NaCdAs [F-43m]; r2SCAN+D3(BJ); formation energy per atom: -0.5 eV per atom
Ga3InP3Sb [Pm]; PET-OMat-S (machine-learned potential); formation energy per atom: -0.2 eV per atom
fluorite cadmium fluoride; r2SCAN+D3(BJ); formation energy per atom: -2.5 eV per atom [measured: formation enthalpy -2.42 eV/atom (298 K, fluorine bomb calorimetry)]
InCo2Mn [Fm-3m]; DFT (PBEsol); formation energy per atom: 0.1 eV per atom
MgH4O2Br2 [C2/m]; r2SCAN meta-GGA; formation energy per atom: -1.4 eV per atom
SnZnCu2Se3S [Cm]; DFT-LDA (remark: doubtful: it includes the strain energy of another functional's geometry); formation energy per atom: -0.4 eV per atom
ordered WGe0.5Si1.5 [P4/nmm]; TM; formation energy per atom: -0.4 eV per atom
Sn2Mn2Ca [I4/mmm]; SCAN+rVV10; formation energy per atom: -0.4 eV per atom
FeNbW [Imma]; HSE06 hybrid DFT (remark: doubtful); formation energy per atom: 0.4 eV per atom
Pb2ZnSn2S5 [R-3m]; r2SCAN meta-GGA; formation energy per atom: -0.5 eV per atom
Rb2I2Br3Cl [R3m]; r2SCAN meta-GGA; formation energy per atom: -1.2 eV per atom
HgCaBr2 [R-3m]; DFT-LDA; formation energy per atom: -1.6 eV per atom